Simulation summary

According to PET-OMat-S (machine-learned potential), D0a TaNi3 has a formation energy of -0.36 eV/atom.
At the rev-vdW-DF2 level, 1T-platinum diselenide (P-3m1) (+1.5% biaxial (0001) strain at constant perpendicular cell length) shows a theoretical Eg of 0.00 eV. Measurements on PtSe2 (1T, P-3m1) find a band gap of 0.62 eV (film, bilayer, scanning tunneling spectroscopy).
At the PET-OMat-S (machine-learned potential) level, tetragonal FeMn2CGa (P4/mmm) shows a volume of 10.9 Å³/atom.
At the LAK level, orthorhombic Mn2FePt3 (Cmmm) shows a net magnetization of 2.00 Bohr magnetons per atom.
According to DFT (PBEsol), orthorhombic MoPtNi (Imm2) has a volume of 13.5 Å³/atom.
At the DFT (PBE) level, tetragonal ordered Sn0.5Ge0.5Te (P4/mmm) (+2% (100) biaxial strain) shows a strain-induced change in total energy of 7.055 meV/atom and an avg. in-plane stress (+ = tension) of 1.755 GPa.
According to DFT (PBEsol), zinc-blende silicon carbide (+1% (001) biaxial strain) has a theoretical smallest direct gap of 4.407 eV. In the lab, unstrained SiC (3C, F-43m) shows a smallest direct gap of 6.0 eV (298 K).
At the DFT (PBEsol) level, cubic CdZnGa4O8 (F-43m) shows a conduction-band effective mass of 0.21 m₀.
According to CHGNet 0.3.0 (machine-learned potential), orthorhombic magnesium selenate (Cmcm) has a lowest optical phonon frequency at Γ (imaginary shown as negative) of 97.65 cm^-1.
According to DFT-LDA, orthorhombic Ba2FeVO6 (Pmm2) ([100] axis strained uniaxially by -0.8%) has an average DOS within approximately ±0.2 eV of the Fermi level of 0.266 states/eV per atom, a near-EF spin polarization of -41.06 % and a maximum local spin moment of 3.179 Bohr magnetons.
According to DFT (PBEsol), tetragonal ordered Sr0.5Ca0.5Te (P4/mmm) has an elastic Debye temperature θD of 227.3 K.
According to DFT (PBE), tetragonal ZrAgZnC2 (I-4m2) has a lattice parameter a of 4.057 Å, a cell parameter along the c axis of 11.63 Å, a theoretical density of 5.004 g/cc, a mean distance to the closest neighbouring atom of 2.130 Å, a min. C–1NN distance of 2.092 Å and a longest C bond length in the first coordination shell of 2.187 Å.